Simulation summary

crystal	method	energy relative to the I41/amd structure [meV/atom]
high quartz (SiO2)	PBEsol	-10.63